Simulation summary

r2SCAN+rVV10 run on ferroelectric Pca2_1 Hf₀.₅Zr₀.₅O₂(001) film sandwiched between Mo(110) electrodes under short-circuit conditions, 8 cation planes thick, ordered alloy, bcc Mo strained to fit the film, abrupt single-domain model, polarization counted from cubic fluorite, with 1/2 O added and 1/2 H added for each outermost cation at its top interface, polarized toward the top interface, at the interface that the polarization points toward (remark: not checked against measurements) finished: areal density of contacts from the film's Zr to the electrode's Mo = 13.9 per nm², shortest length of contacts from the film's Zr to the electrode's Mo = 2.94 Å, mean length of contacts from the film's Zr to the electrode's Mo = 3.32 Å, areal density of contacts from the film's Hf to the electrode's Mo = 13.9 per nm², shortest length of contacts from the film's Hf to the electrode's Mo = 2.95 Å, mean length of contacts from the film's Hf to the electrode's Mo = 3.36 Å